Q: What does r2SCAN give for the (140) surface of Mn3RuIr2Si3 (#38)?
A: The electron work function is 4.46 eV.

Q: What does r2SCAN give for the (001) surface of V4N5 (I4/m)?
A: The electron work function is 4.09 eV.

Q: What does r2SCAN give for the (01-15) surface of Pt3AlO2 (#166)?
A: The electron work function is 5.57 eV.

Q: What does r2SCAN give for the (10-1) surface of MoCo (#11)?
A: The electron work function is 4.08 eV.

Task: estimate the r2SCAN result for the (110) surface of Mn4Al11 (#2).
Answer: electron work function 4.36 eV

Q: What does r2SCAN give for the (01-12) surface of IrTeO6 (#148)?
A: The electron work function is 7.21 eV.

Task: estimate the r2SCAN result for the (101) surface of CuAl2-type FeGe2.
Answer: electron work function 4.53 eV

Task: estimate the r2SCAN result for the (31-1) surface of Hf2Ti2C3 (#12).
Answer: electron work function 3.65 eV